Simulation summary

PbP (C2/m)
functional: vdW-DF3-opt2
atomic volume: 25.7 A^3/atom

BaCrO6SrTa (F-43m), at p = 8 GPa
functional: HSE06 hybrid DFT
remark: not the ground state
atomic volume: 12.1 A^3/atom